DFT results

1. near-interface N_O plus H in an a-HfO₂/a-In₃GaZn₂O₈ stack, 0.5 Å into the amorphous In3GaZn2O8 from interface 1: DFT (r2SCAN) (remark: one site in one model; not checked against measurements) binding energy of H relative to a free H atom (positive if bound), charge state 0 before and after binding 4.58 eV
2. As vacancy with added H near the Al₂O₃/Ga-terminated GaAs(001) interface, 1.7 Å into the GaAs from interface 1, the upper cation-terminated (001) face of GaAs against Al2O3: DFT (r2SCAN) (remark: one site in one model; includes a wider rearrangement of the stack; the passivant doesn't stay bonded at the defect; its depth differs with its charge; not checked against measurements) binding energy of H relative to a free H atom (positive if bound), charge state +3 before and after binding 1.60 eV, binding energy of H relative to a free H atom (positive if bound), charge state +2 before and after binding 3.46 eV, binding energy of H relative to a free H atom (positive if bound), charge state +1 before and after binding 2.45 eV, binding energy of H relative to a free H atom (positive if bound), charge state 0 before and after binding 3.10 eV, binding energy with respect to free atomic hydrogen (positive if favorable) for a Fermi level at the GaAs valence band edge 2.64 eV, H binding energy relative to the gas-phase atom (positive when bound, E_F midway between the VBM and CBM of GaAs) 2.88 eV
3. near-interface N_O plus H in an a-SiO₂/a-InGaZnO₄ stack, 1.3 Å into the amorphous InGaZnO4 from interface 1: HISS (remark: one site in one model; includes a wider rearrangement of the stack; an unsure charge correction; the passivant doesn't stay bonded at the defect; not checked against measurements) binding energy of H relative to a free H atom (positive if bound), charge state +5 before and after binding 3.45 eV, binding energy of H relative to a free H atom (positive if bound), charge state +4 before and after binding 3.32 eV, H binding energy with E_F at the valence band edge of a-InGaZnO₄ (free-atom reference, positive = bound) 6.33 eV, E_b(H) at E_F = midgap of a-InGaZnO₄ (vs. free H atom, E_b > 0 means bound) 4.56 eV
4. Ga dangling bond with three N back-bonds plus an added H atom near the interface between SiO₂ and GaN(11̄00), 0.7 Å into the GaN from interface 2: hybrid DFT (HSE06) (remark: one site in one model; a lower structure may be missing; a form with H as a separate proton is probably lower; not checked against measurements) binding energy of H relative to a free H atom (positive if bound), charge state 0 before and after binding 3.28 eV, binding energy with respect to free atomic hydrogen (positive if favorable) for a Fermi level at the GaN valence band edge 0.37 eV